Simulation summary

| Compound | Symmetry | Method | Cell volume per atom [Å³/atom] |
|---|---|---|---|
| Fe2CoNi | Cm, no. 8 | SevenNet-0 (machine-learned potential) | 11.0 |